Crystal & Symmetry & Method & Result \\
\hline
K2Be2SnF8 & R-3m, no. 166 & r2SCAN meta-GGA & 3p orbital population per K atom (occupied states) 6.0; occupied K 3p band center relative to the valence band maximum -10.87 eV; 5s orbital population per Sn atom (occupied states) 1.8; occupied Sn 5s band center relative to the valence band maximum -2.79 eV; 5p orbital population per Sn atom (occupied states) 0.6; occupied Sn 5p band center relative to the valence band maximum -3.79 eV \\
Hf3SiO8 & I-42m, no. 121 & r2SCAN meta-GGA & 5d orbital population per Hf atom (occupied states) 1.7; occupied Hf 5d band center relative to the valence band maximum -3.49 eV; 3p orbital population per Si atom (occupied states) 0.8; occupied Si 3p band center relative to the valence band maximum -4.48 eV; 2p orbital population per O atom (occupied states) 5.0; occupied O 2p band center relative to the valence band maximum -2.63 eV \\
CuNiMnSe4 & Imma & r2SCAN meta-GGA & 3d orbital population per Cu atom (occupied states) 9.6; occupied Cu 3d band center relative to the Fermi level -2.66 eV; 3d orbital population per Ni atom (occupied states) 8.6; occupied Ni 3d band center relative to the Fermi level -2.71 eV; 3d orbital population per Mn atom (occupied states) 5.3; occupied Mn 3d band center relative to the Fermi level -3.58 eV \\
Ba4PbZr3O12 & Im-3m, no. 229 & r2SCAN meta-GGA & 4d orbital population per Zr atom (occupied states) 1.9; occupied Zr 4d band center relative to the valence band maximum -2.61 eV; 2p orbital population per O atom (occupied states) 5.1; occupied O 2p band center relative to the valence band maximum -1.59 eV \\
La4GaSnO & Cmcm, no. 63 & r2SCAN meta-GGA & 4p orbital population per Ga atom (occupied states) 2.3; occupied Ga 4p band center relative to the Fermi level -1.21 eV; 5s orbital population per Sn atom (occupied states) 1.4; occupied Sn 5s band center relative to the Fermi level -7.11 eV; 5p orbital population per Sn atom (occupied states) 3.1; occupied Sn 5p band center relative to the Fermi level -1.72 eV \\
C9H7NO4Zn & C2/c, no. 15 & r²SCAN+rVV10 & 2p orbital population per C atom (occupied states) 2.6; occupied C 2p band center relative to the valence band maximum -4.83 eV; 2p orbital population per O atom (occupied states) 4.8; occupied O 2p band center relative to the valence band maximum -3.06 eV \\
Nb2MnCo9 & P4/mmm & r2SCAN meta-GGA & 4d orbital population per Nb atom (occupied states) 4.4; occupied Nb 4d band center relative to the Fermi level -3.36 eV; 3d orbital population per Mn atom (occupied states) 5.8; occupied Mn 3d band center relative to the Fermi level -2.27 eV; 3d orbital population per Co atom (occupied states) 7.8; occupied Co 3d band center relative to the Fermi level -2.33 eV \\
Ni3B (trinickel boride) & I-4, no. 82 & r2SCAN meta-GGA & 3d orbital population per Ni atom (occupied states) 8.8; occupied Ni 3d band center relative to the Fermi level -2.19 eV; 2p orbital population per B atom (occupied states) 2.8; occupied B 2p band center relative to the Fermi level -4.84 eV \\
Ba2Cu2Sn & C2/c & r2SCAN meta-GGA & 5p orbital population per Ba atom (occupied states) 6.0; occupied Ba 5p band center relative to the Fermi level -14.07 eV; 3d orbital population per Cu atom (occupied states) 9.8; occupied Cu 3d band center relative to the Fermi level -2.82 eV; 5s orbital population per Sn atom (occupied states) 1.7; occupied Sn 5s band center relative to the Fermi level -7.05 eV \\
AgGaGeTe4 & I-4, no. 82 & r²SCAN+rVV10 & 4d orbital population per Ag atom (occupied states) 9.9; occupied Ag 4d band center relative to the valence band maximum -3.89 eV; 4s orbital population per Ga atom (occupied states) 1.2; occupied Ga 4s band center relative to the valence band maximum -7.09 eV; 4p orbital population per Ga atom (occupied states) 1.9; 4s orbital population per Ge atom (occupied states) 1.4 \\
Sc6CoGa2 & P-62m, no. 189 & r2SCAN meta-GGA & 3d orbital population per Sc atom (occupied states) 1.8; occupied Sc 3d band center relative to the Fermi level -1.26 eV; 3d orbital population per Co atom (occupied states) 7.9; occupied Co 3d band center relative to the Fermi level -1.84 eV; 4s orbital population per Ga atom (occupied states) 1.3; occupied Ga 4s band center relative to the Fermi level -6.20 eV \\
CuAgAu2 & Pmm2, no. 25 & r2SCAN meta-GGA & 3d orbital population per Cu atom (occupied states) 9.8; occupied Cu 3d band center relative to the Fermi level -2.30 eV; 4d orbital population per Ag atom (occupied states) 9.9; occupied Ag 4d band center relative to the Fermi level -4.80 eV; 5d orbital population per Au atom (occupied states) 9.8; occupied Au 5d band center relative to the Fermi level -4.52 eV \\
BaAg2Sn & R-3m, no. 166 & r2SCAN meta-GGA & 5p orbital population per Ba atom (occupied states) 6.0; occupied Ba 5p band center relative to the Fermi level -14.35 eV; 4d orbital population per Ag atom (occupied states) 9.9; occupied Ag 4d band center relative to the Fermi level -5.22 eV; 5s orbital population per Sn atom (occupied states) 1.6; occupied Sn 5s band center relative to the Fermi level -7.59 eV \\
FePd6Cu & P4/mmm, no. 123 & r2SCAN meta-GGA & 3d orbital population per Fe atom (occupied states) 6.3; occupied Fe 3d band center relative to the Fermi level -3.97 eV; 4d orbital population per Pd atom (occupied states) 9.3; occupied Pd 4d band center relative to the Fermi level -2.81 eV; 3d orbital population per Cu atom (occupied states) 9.8; occupied Cu 3d band center relative to the Fermi level -2.10 eV \\
MgPdAuGa & F-43m & r2SCAN meta-GGA & 4p orbital population per Ga atom (occupied states) 2.8; occupied Ga 4p band center relative to the Fermi level -3.72 eV \\
Tl2PbZrS4 & C2/c & r²SCAN+rVV10 & 6s orbital population per Tl atom (occupied states) 1.9; occupied Tl 6s band center relative to the valence band maximum -4.66 eV; 6p orbital population per Tl atom (occupied states) 0.9; 6s orbital population per Pb atom (occupied states) 1.9; occupied Pb 6s band center relative to the valence band maximum -7.11 eV; 6p orbital population per Pb atom (occupied states) 1.5 \\